{"compound": "MgAgZn", "space_group": "P-6m2, #187", "method": "LAK", "average volume per atom [Å³ per atom]": 18.5}